vdW-DF-cx run on Heusler GaNi₂Nb, (110) surface, 6.3 Å film finished: work function = 4.19 eV
PBEsol run on Sr4Sb2N (space group I4/mmm), (100) surface, 5.0 Å film finished: work function = 3.39 eV
r2SCAN run on ZnCa (space group Pm3̄m), (110) surface, 10.2 Å film finished: work function = 3.09 eV
PBEsol run on Zr₃ScY₂N₆ (space group C2/m), (010) surface, 9.8 Å film finished: work function = 2.59 eV
r2SCAN run on ruthenium monoboride (RuB) (space group I4₁md), (110) surface, 5.0 Å film finished: work function = 4.64 eV
TM run on In₃AgAu₆ (space group P2₁/m), (010) surface, 4.6 Å film finished: work function = 4.45 eV
PBEsol run on Pd₅CoFe₆ (space group Immm), (001) surface, 5.6 Å film finished: work function = 4.72 eV
r2SCAN run on HfMo2Ga2 (space group P4/mbm), (101) surface, 10.6 Å film finished: work function = 3.75 eV
WC run on Mo₃Nb₂Ta (space group Amm2), (010) surface, 6.4 Å film finished: work function = 3.42 eV
r2SCAN run on CuNiYLa (space group Amm2), (010) surface, 3.8 Å film finished: work function = 2.61 eV
r²SCAN+rVV10 run on Co₆W₇ (space group R3̄m), (101̄1) surface, 12.2 Å film finished: work function = 4.71 eV
HSE06 run on YGeBi (space group Cmcm), (001) surface, 6.2 Å film (remark: doubtful) finished: work function = 4.16 eV
r²SCAN+rVV10 run on Ti₂FeSi₂ (space group C2/m), (010) surface, 7.5 Å film finished: work function = 4.47 eV
r2SCAN run on ScHfIr2, (100) film, about 9 Å thick ({110} on the underlying cubic axes), with Pt for the outermost Ir finished: work function = 4.01 eV
PBEsol run on Ni₃Co₂ (space group I4/mmm), (110) surface, 5.2 Å film finished: work function = 4.97 eV
r2SCAN run on PdHf₂Ge₂ (space group P4/mbm), (100) surface, 9.8 Å film finished: work function = 3.60 eV